Q: What does DFT-PBE give for trigonal YAl2Si2 [P-3m1]?
A: The density of states at the Fermi level is 0.322 states/eV per atom.

Task: estimate the MS2 result for a two-dimensional structure of GeNBr (lattice parameters set to SnNBr values).
Answer: ionization energy 7.1 eV